Q: What does r²SCAN+rVV10 give for a (10-14)-oriented surface of ordered GeTe0.8Se0.2 in R3m?
A: The E_surf is 0.46 J m-2.

Q: What does PBEsol give for a (105)-oriented surface of ClP2Rb2Zn2 in I4/mmm?
A: The E_surf is 0.37 J m-2.

Q: What does r²SCAN give for a (103)-oriented surface of Ag4Al8CaSi in P4mm?
A: The E_surf is 1.04 J m-2.

Q: What does r²SCAN give for the (001) surface of HgGe6SiSbAs in Imm2?
A: The E_surf is 0.15 J m-2.